Computed values

According to derived from HSE06 and from an estimate of the branch point (r2SCAN), Cd3Te2S [Cc] has a shifted height of the branch point above the valence-band top of 1.186 eV. According to derived from HSE06 and from an estimate of the branch point (r2SCAN), OZn has a shifted height of the branch point above the valence-band top of 3.039 eV.